Computed values

crystal  space group  case  experiment  theory  remark  enthalpy of formation [eV per atom]
monoclinic CdFrI3  C2/m  -  -  DFT (PBEsol)  -  -1.1
Y2Cu2Te  P-6m2  -  -  DFT (PBEsol)  -  -0.7
Pt2Ga2Al  P-3m1  -  -  PET-OMAD-S (machine-learned potential)  -  -0.7
cubic Sc3SiC  Pm-3m  -  -  HSE06 hybrid DFT  -  -0.8
monoclinic InRuO4  P2/c  -  -  optB88-vdW  not the ground state; doubtful: it includes the strain energy of another functional's geometry  -1.3
tetragonal iron diindium tetraselenide  I-42m  -  -  r2SCAN meta-GGA  -  -0.6
Pb2CdSnTe4  P2/m  -  -  HSE06 hybrid DFT  -  -0.4
monoclinic Al3Ga7  C2/m  -  -  PET-OMAD-S (machine-learned potential)  doubtful: it relaxed to a cell whose proportions differ from the given one's by over 8%  0.0
Hf6AlAs2  P-62m  -  -  DFT (PBEsol)  -  -0.7
orthorhombic zinc diphosphide  Pna21  -  ZnP2 (tetragonal, P41212): formation enthalpy = -101.7 kJ/mol (298 K)  r2SCAN+D3(BJ)  -  -0.3
Ti9In2GaN3  P-3m1  -  -  vdW-DF-cx  doubtful: it includes the strain energy of another functional's geometry  -1.1
orthorhombic MnTi5Cr2Zr4  Amm2  -  -  PET-OMat-S (machine-learned potential)  -  0.0
monoclinic BiSrO2Br  P21/m  -  -  mBEEF  doubtful: it includes the strain energy of another functional's geometry  -2.1
trigonal Al6Au3Co  P3m1  -  -  HSE06 hybrid DFT  doubtful: it includes the strain energy of another functional's geometry  -0.4
orthorhombic PbAgCs2Br3Cl3  Fmm2  -  -  DFT-LDA  -  -1.5
triclinic Ca3Sr2Ba2  P-1  -  -  SOGGA  doubtful: it includes the strain energy of another functional's geometry  0.0
In2Sn5  Immm  -  -  HSE06 hybrid DFT  doubtful: it includes the strain energy of another functional's geometry  0.1
monoclinic Be2CdSeS2  Cc  -  -  DFT (PBEsol)  -  -0.8
Pb4SeS2  C2/m  -  -  SevenNet-l3i5 (machine-learned potential)  -  -0.4
hexagonal potassium iododichloride  P63/mmc  -  -  DFT-LDA  -  -1.4
monoclinic Al3In2O8  C2/m  -  -  rMS-RPBEl  doubtful: it includes the strain energy of another functional's geometry  -2.1
triclinic K4H4SeS3  P1  -  -  DFT (PBEsol)  -  -0.7
triclinic VSeSN3Cl2  P-1  -  -  PET-OMat-S+D3(BJ) (machine-learned potential)  -  -0.3
monoclinic Pd2Pt4Nb  C2/m  -  -  r2SCAN meta-GGA  -  -0.4
hexagonal WZnN2  P63/mmc  -  -  HSE06 hybrid DFT  -  -0.3
orthorhombic BeSiP2  Pmn21  -  -  SevenNet-0 (machine-learned potential)  -  -0.3
hexagonal Ni2W  P6/mmm  -  -  BEEF-vdW  -  0.0
Sr5Pb3O8  Imm2  -  -  r2SCAN+rVV10  -  -2.4
InAlCl6  C2  sheet, 1 layer  -  PBEsol+D3  doubtful: it includes the strain energy of another functional's geometry  -1.5
Zn4SiGeO8  I-4  -  -  DFT (PBEsol)  -  -1.9
hexagonal GaPdSr  P-62m  -  -  DFT (PBEsol)  -  -0.6
tetragonal AlCo2W  P4/mmm  -  -  SOGGA  doubtful: it includes the strain energy of another functional's geometry  -0.3